KLiSe (space group No. 129); PET-OMat-S (machine-learned potential); incompressibility 24 GPa
Al5Bi2AsSb2 (space group R3m); PET-OMAD-S (machine-learned potential); G_Hill 26.31 GPa; Young's modulus (Voigt–Reuss–Hill average) 66.64 GPa; elastic constant C11 86.01 GPa; elastic constant C12 29.64 GPa; elastic constant C13 25.31 GPa; elastic constant C33 95.86 GPa
Na₂ScCl₅ (space group No. 123); r2SCAN+D3(BJ)-ATM+SOC (remark: doubtful); conduction-band effective mass 2.81 m_e
InAl5P6 (space group C222); PET-OMat-S+D3(BJ) (machine-learned potential); G_Hill 44.00 GPa; Young's modulus (Voigt–Reuss–Hill average) 112.3 GPa; ν (Hill average) 0.276; Vickers hardness (empirical model) 6.644 GPa; isotropic aggregate VP 7.040 km s⁻¹; transverse elastic wave velocity in the polycrystal 3.917 km s⁻¹
ScPtP (space group No. 187); r2SCAN (remark: without LO-TO splitting); highest Γ-point phonon frequency 353 cm^-1
GaAlSb₂ (space group No. 31); LMBJ; direction-averaged hole mass mh (harmonic mean) 0.193 m_e
TiVC (space group No. 166); SG4; DOS within ~0.2 eV of EF 0.750 states/eV per atom
Ba₃LaN₄ (space group No. 139); PBEsol; incompressibility 72 GPa
indium monoxide (space group No. 139); SG4 (remark: without LO-TO splitting); highest Γ-point phonon frequency 513 cm^-1
Rh₅Cd (space group No. 123), +2.4% uniaxial strain along [110]; PET-OMAD-S (machine-learned potential); E(ε) − E(0) 7.120 meV/atom; uniaxial stress σ (positive in tension) 6.485 GPa
ZrTiZnN (space group No. 10); optPBE-vdW; V/N 15.0 Å^3/atom
LaPdZn₂Al (space group No. 44); HSE06 (remark: doubtful: it includes the strain energy of another functional's geometry); formation energy from the elements -0.62 eV/atom